Ti3SBr6Cl [P3m1] by r2SCAN+U+rVV10 shifted to the HSE06 gap → long-wavelength index of refraction 2.18, electronic dielectric constant 4.76, n at 589 nm 2.34, long-wavelength Δn 0.154, birefringence at a wavelength of 589 nm 0.271, threshold energy for direct absorption of 1 per micrometer 2.37 eV